{"formula": "*Ta(CH₃)₂Cl₂ → *Ta(CH₃)Cl₂ + *CH₃ on the Si-terminated (10-12) facet of TaSi₂", "xc": "rev-vdW-DF2", "remark": "this method puts whole depositions too far uphill; the surface itself rearranges", "reaction energy relative to isolated adsorbed species, without coadsorbate interactions [eV]": -1.27}
{"formula": "B in place of one Cu atom in the top plane of the Cu(100) surface", "xc": "BEEF-vdW on rescaled rev-vdW-DF2 geometries", "remark": "the same calculation in rev-vdW-DF2 missed its lab check on pure metals", "B-on-Cu defect formation energy E_f (chemical potentials: gas-phase BH₃ − 3/2 H₂ for B, elemental solid for Cu) [eV]": 0.45, "segregation energy relative to the equivalent site 5.4 Å below the surface (negative if this site is favored) [eV]": -0.59}
{"formula": "AlCl* → Al* + Cl* on Al-terminated Al₃Ta(110)", "xc": "rev-vdW-DF2", "remark": "this method puts whole depositions too far uphill", "reaction energy relative to isolated adsorbed species, without coadsorbate interactions [eV]": -0.28}
{"formula": "isolated neutral Sr–Tc diatomic system", "case": "lowest-lying electronic state obtained", "xc": "scalar-relativistic r2SCAN", "highest occupied molecular orbital (HOMO) energy at r = 0.3 Å [eV]": -2.16, "highest occupied molecular orbital (HOMO) energy at r = 0.35 Å [eV]": -2.55, "highest occupied molecular orbital (HOMO) energy at r = 0.4 Å [eV]": -2.94, "highest occupied molecular orbital (HOMO) energy at r = 0.45 Å [eV]": -2.50, "highest occupied molecular orbital (HOMO) energy at r = 0.5 Å [eV]": -2.71, "highest occupied molecular orbital (HOMO) energy at r = 0.6 Å [eV]": -3.33}
{"formula": "cubic indium monophosphide", "sg": "F-43m", "case": "indium-site gold (Au(In))", "xc": "HSE06", "remark": "may be too deep", "emission linewidth at 300 K for hole capture by the -2 charge state [eV]": 0.20}
{"formula": "ZnEt2 adsorbed on bare amorphous InGaZnO4", "case": "0.86 intact molecules per nm²", "xc": "r2SCAN+rVV10", "remark": "one small patch, and a learned potential made the glass; at best metastable, as a reacted form is lower in r2SCAN+rVV10", "total Bader charge summed over the adsorbate atoms, net of nuclear charge [e]": 0.19, "change in vacuum level on adsorption [eV]": -0.69}
{"formula": "CH(ads) on (Co,Si)-terminated CoSi(100) (Si precoverage = 12.8 atoms/nm²)", "case": "supercell area of 1.17 nm²", "xc": "rev-vdW-DF2", "minimum bond length from adsorbed-species carbon to surface silicon [Å]": 1.78, "C–H bond distance in the adsorbate [Å]": 1.09}
{"formula": "Lu- and Nb-codoped o-ZrO₂ (Pca2₁), Lu at 3.12% and Nb at 3.12% of the cation sublattice", "case": "zero stress, single Zr₃₀LuNbO₆₄ SQS, homogeneous polarization switching via the tetragonal phase", "xc": "PBEsol", "remark": "the same calculation in r2SCAN+rVV10 missed its lab check; real films switch at far lower fields", "homogeneous-switching coercive field from the path's steepest slope, forward [MV/cm]": 10.4, "intrinsic switching field from the maximum slope of the energy path, backward [MV/cm]": 10.4}
{"formula": "non-crystalline Si₃N₄ with 4.3 surface NH₂ and 4.3 surface NH per square nanometer", "case": "H2 adsorbed on a full inhibitor layer of benzenethiol (bound by PhSH + NH2* → C6H5S* + NH3; 3.4 per nm²), surface cell area 1.16 nm²", "xc": "transition-state theory on HSE06-D3(BJ)//r2SCAN+rVV10", "remark": "r2SCAN+rVV10 missed its lab check on layers' densities and losses; one patch of a glass that a learned potential made; the slab has a lower form", "common logarithm of k_des in s⁻¹ for the molecularly adsorbed species leaving intact at 150 °C": 12.8, "common logarithm of k_des in s⁻¹ for the molecularly adsorbed species leaving intact at 250 °C": 12.8, "common logarithm of k_des in s⁻¹ for the molecularly adsorbed species leaving intact at 350 °C": 12.7, "common logarithm of k_des in s⁻¹ for the molecularly adsorbed species leaving intact at 450 °C": 12.7}
{"formula": "cubic boron nitride", "case": "sodium interstitial (Naᵢ)", "xc": "r2SCAN with HSE06 band edges", "remark": "the carriers may be the host's own; a lower state may be missing; such peaks were too low in GaN", "peak emission energy E_em for hole capture at charge 0 (if radiative) [eV]": 3.13}
{"formula": "amorphous SiO2 with 4.1 OH per nm²", "case": "band of the twist of CH2 bonded to C and N (2 modes per cell) at the reacting site after the step O-H* + O-Hf(NEtMe)3* → (O)2Hf(NEtMe)2* + HNEtMe (earlier: Hf(NEtMe)4 binds at O-H and loses NEtMe as HNEtMe), 1.5 nm² cell", "xc": "r2SCAN+rVV10", "remark": "such values missed their lab check in r2SCAN+rVV10; one small patch, and a learned potential made the glass; the product may have lower forms", "intensity-weighted band centre (harmonic) [cm^-1]": 1335}
{"formula": "amorphous Ga-Zn-O with Ga:Zn = 5:1", "case": "Ga atom (bonded to 4 O; 3.32 Å from the defect) at an O vacancy (charge 0; the missing O was bonded to 2 Ga and 2 Zn; nearest metals Ga at 1.5 Å, Ga at 1.7 Å, Zn at 2.5 Å, Zn at 2.6 Å and Ga at 3.3 Å)", "xc": "HSE06 on r2SCAN geometries", "remark": "such values missed their lab check; a learned potential made the glass", "⁷¹Ga NMR quadrupolar coupling parameter C_Q [MHz]": 20.1}
{"formula": "amorphous In-Ga-Zn oxide (In:Ga:Zn = 4:2:3)", "case": "O atom (bonded to 1 In and 3 Zn; 2.67 Å from the defect) at an O vacancy holding one H (charge -1; as H on metal; the missing O was bonded to 3 In; nearest metals In at 1.4 Å, In at 2.1 Å, In at 2.3 Å, Zn at 2.9 Å and Zn at 3.3 Å)", "xc": "r2SCAN", "remark": "not checked against measurements; a learned potential made the glass; it may ionize in a larger cell; metals trap two of the electrons, and in HSE06 such forms are almost never as stable as charge +1; without the cell's charged background, about 0.2 eV higher per unit of positive charge; with the core hole its sign may differ", "O 1s binding energy shift in the initial-state approximation, relative to the O mean in the pristine film [eV]": 0.35, "O 1s BE shift (initial state only, same atom, defective minus pristine) [eV]": -0.18}
{"formula": "monoclinic HfO2", "sg": "P21/c", "case": "As on O's site, on the 4e site with 3 Hf + 1 O neighbours at a mean 2.19 Å", "xc": "r2SCAN", "QTAIM charge of the As atom with the defect in the +5 charge state [e]": 1.67, "QTAIM charge of the As atom with the defect in the +3 charge state [e]": 0.60, "QTAIM charge of the As atom with the defect in the +2 charge state [e]": 0.08, "QTAIM charge of the As atom with the defect in the +1 charge state [e]": -0.39, "QTAIM charge of the As atom with the defect in the -1 charge state [e]": -1.34}
{"formula": "Ti at the coincidence interface of Rh(111) with Ta-terminated WC-type TaN(0001)", "case": "one solute atom per 1.00 nm², matched at 16:13 surface cells, rotated by 13.9°, TaN strained by 1.5% and 1.5%", "xc": "r2SCAN", "remark": "not checked against measurements; an idealized interface, with no sites tried inside the TaN; the host has moments that may be an artifact; the conductor would break within itself first", "E_seg,FS (solute, bulk Rh substitutional site to TaN fracture surface, negative if bound) [eV]": 2.18}
{"formula": "hydroxylated wurtzite ZnO(0001), with 5.6 bridging OH per nm²", "case": "band of the O-H stretch of OH bonded to Mo and Zn (one mode per cell) at the reacting site after the step O-H* + MoO2Cl2 → O-MoO2Cl* + HCl, 1.1 nm² cell", "xc": "PBEsol", "remark": "such values missed their lab check in r2SCAN+rVV10; the slab has an unscreened polarization field; the product may have lower forms", "ω_harm [cm^-1]": 3644}
{"formula": "fragmentation pathway [WH₂Cl₂]⁺ → WHCl₂ + [H]⁺ (gas phase)", "xc": "ωB97M-V//ωB97X-D3(BJ)", "remark": "not checked against measurements", "dissociation energy D_0 [eV]": 8.13}
{"formula": "MoO₃(C₂H₄NO₂)(H₂O)⁻ (aq)", "case": "distorted octahedral, singlet, ligand bound by 1 amine N and 1 carboxyl O; ligand, in any protonation state: glycinate", "xc": "ωB97M-V/SMD//B3LYP-D4 with no outer waters", "Mo charge in Knizia's intrinsic atomic orbital scheme [e]": 1.78, "intrinsic atomic orbital charge on the glycinate ligand [e]": -0.54, "mean intrinsic atomic orbital (IAO) charge per oxo group [e]": -0.78, "IAO charge on the water ligand [e]": 0.10, "most positive IAO partial charge among the hydrogen atoms [e]": 0.425}
{"formula": "the reaction Ru(tmm)(CO)* → Ru(tmm)* + CO* on Ru(10-15)", "case": "tmm: trimethylenemethane", "xc": "harmonic transition-state theory on optB88-vdW//rev-vdW-DF2", "remark": "the same calculation in rev-vdW-DF2 missed its lab check on barriers", "200 °C forward rate constant, log10(k/s⁻¹)": 10.4, "300 °C forward rate constant, log10(k/s⁻¹)": 10.9, "400 °C forward rate constant, log10(k/s⁻¹)": 11.2, "common logarithm of the rate constant of the back reaction in s⁻¹ per site, at 300 °C and unit coverages": 11.1}
{"formula": "aqueous conversion of [Cu(C3H10N2)(H2O)3]²⁺ (square pyramidal, doublet, ligand bound by 2 amine N) to [Cu(C3H10N2)(H2O)2]²⁺ (square planar, doublet, ligand bound by 2 amine N)", "case": "balanced by liquid water; ligand, in any protonation state: 1,3-diaminopropane", "xc": "r2SCAN-D4/SMD//B3LYP-D4 with no outer waters", "remark": "not checked against measurements; a structure keeps a stray imaginary mode", "ΔG⦵ at 25 °C [kJ mol⁻¹]": 12.3}
{"formula": "dissociative electron capture by gaseous TiF(OH)₃ to form the TiF(OH)₂⁻ anion and neutral OH", "xc": "B2GP-PLYP-D3(BJ)//ωB97X-D3(BJ)", "remark": "not checked against measurements", "thermodynamic threshold energy at 0 K [eV]": 4.20}
{"formula": "the gas-phase reaction SiMe3(OEt) → SiHMe3 + MeCHO", "xc": "PBE0-D3(BJ)", "remark": "not checked against measurements", "reaction enthalpy at 298 K [kJ mol⁻¹]": 168.8, "reaction entropy at 298 K and 1 bar [J/(mol K)]": 162}
{"formula": "amorphous In-Zn-O with In:Zn = 5:1", "case": "In atom (bonded to 6 O; 2.81 Å from the defect) at interstitial H (charge -1; as a hydroxyl; nearest metals In at 2.7 Å, In at 2.8 Å, In at 2.8 Å, In at 2.8 Å and In at 2.9 Å)", "xc": "r2SCAN", "remark": "not checked against measurements; a learned potential made the glass; metals trap two of the electrons, and in HSE06 such forms are almost never as stable as charge +1; includes a lasting rearrangement of the glass; without the cell's charged background, about 0.2 eV higher per unit of positive charge; with the core hole its sign may differ", "In 1s binding energy shift in the initial-state approximation, relative to the In mean in the pristine film [eV]": -0.14, "In 1s BE shift (initial state only, same atom, defective minus pristine) [eV]": 0.11}
{"formula": "fluorosilicate glass (SiOF) with 7% F (modelled as Si36F8O68)", "case": "reaction Si-O + HF → Si-F + H-O of one molecule with one Si-O bond, at one 1.62 Å bond picked as typical, with the attacked Si bonded to 4 O, and the leaving O to 2 Si at an angle of 150° to the bond", "xc": "r2SCAN+rVV10", "remark": "the glass is a bond-switching model", "zero-point energy correction to the pre-reaction complex energy (relative to the free gas and the empty glass) [eV]": 0.08, "zero-point correction to E_TS, with the free gas and the empty glass as reference [eV]": 0.01, "change in zero-point energy on reaction (from the free molecule and the empty glass) [eV]": 0.11}